## orthorhombic V3Ta3Se4 (Amm2)
HSE06 hybrid DFT results
remark: doubtful: it includes the strain energy of another functional's geometry
energy of mixing ΔE_mix (reference states: Ta3Se2 and V3Se2, both in space group I4/mmm): 27.05 meV per atom